YAu2Sn in #139 / DFT (PBEsol) / product of resistivity and electron mean free path in the ab plane: 11.94 10⁻¹⁶ Ω m² / product of resistivity and electron mean free path along the c direction: 11.93 10⁻¹⁶ Ω m²
LaYPd2Ga2 in #164 / DFT (PBEsol) / product of resistivity and electron mean free path in the ab plane: 13.44 10⁻¹⁶ Ω m² / product of resistivity and electron mean free path along the c direction: 12.77 10⁻¹⁶ Ω m² / Poisson's ratio νH in the Hill approximation: 0.382 / vL (polycrystal): 3.848 km/s / S-wave velocity of the polycrystalline material: 1.682 km/s / elastic-constant Debye temperature TD: 206.6 K
BaSbSi in #187 / DFT (r2SCAN) / product of resistivity and electron mean free path in the ab plane: 14.80 10⁻¹⁶ Ω m² / product of resistivity and electron mean free path along the c direction: 33.50 10⁻¹⁶ Ω m²
Ti3Ir2Pd in P4/mmm / DFT (PBEsol) / product of resistivity and electron mean free path in the ab plane: 6.961 10⁻¹⁶ Ω m² / product of resistivity and electron mean free path along the c direction: 13.49 10⁻¹⁶ Ω m² / Poisson's ratio νH in the Hill approximation: 0.346 / vL (polycrystal): 5.153 km/s / S-wave velocity of the polycrystalline material: 2.499 km/s / elastic-constant Debye temperature TD: 340.6 K
Sr2IrGa in #160 / DFT (PBEsol) / product of resistivity and electron mean free path in the ab plane: 21.11 10⁻¹⁶ Ω m² / product of resistivity and electron mean free path along the c direction: 22.37 10⁻¹⁶ Ω m² / Poisson's ratio νH in the Hill approximation: 0.356 / vL (polycrystal): 2.660 km/s / S-wave velocity of the polycrystalline material: 1.257 km/s / elastic-constant Debye temperature TD: 132.9 K
MgSc2N in #166 / DFT (r2SCAN) / product of resistivity and electron mean free path in the ab plane: 13.87 10⁻¹⁶ Ω m² / product of resistivity and electron mean free path along the c direction: 29.61 10⁻¹⁶ Ω m²
LaScNi2Sn2 in #164 / DFT (PBEsol) / product of resistivity and electron mean free path in the ab plane: 18.30 10⁻¹⁶ Ω m² / product of resistivity and electron mean free path along the c direction: 20.36 10⁻¹⁶ Ω m² / Poisson's ratio νH in the Hill approximation: 0.284 / vL (polycrystal): 4.667 km/s / S-wave velocity of the polycrystalline material: 2.561 km/s / elastic-constant Debye temperature TD: 311.6 K
Sc3Ir2In in P4/mmm / DFT (PBEsol) / product of resistivity and electron mean free path in the ab plane: 24.01 10⁻¹⁶ Ω m² / product of resistivity and electron mean free path along the c direction: 11.91 10⁻¹⁶ Ω m² / Poisson's ratio νH in the Hill approximation: 0.295 / vL (polycrystal): 4.285 km/s / S-wave velocity of the polycrystalline material: 2.312 km/s / elastic-constant Debye temperature TD: 292.4 K